Formula & Space group & Theory & Result \\
\hline
Li3FeN2 & Ibam & r2SCAN shifted to the HSE06 gap & real part of the refractive index for E ∥ a at 589 nm 2.34; refractive index along the b axis at 589 nm 2.34; refractive index at 589 nm for light polarized along c 2.79 \\
ReB2-type RuB2 & P63/mmc & r²SCAN & mean Bader charge on ruthenium atoms 0.17 e; mean Bader charge on boron atoms -0.08 e \\
MgTa$_{3}$Ru$_{4}$ & No. 47 & r²SCAN & N(E$_{F}$) 0.37 per eV per atom \\
Sr$_{2}$RhPt$_{3}$In$_{4}$ & No. 115 & r²SCAN & Rh 4d electron count per atom (filled states) 8.6; occupied Rh 4d band center relative to the Fermi level -1.95 eV; Pt 5d electron count per atom (filled states) 9.2; occupied Pt 5d band center relative to the Fermi level -3.19 eV; In 5s electron count per atom (filled states) 1.3; occupied In 5s band center relative to the Fermi level -5.86 eV \\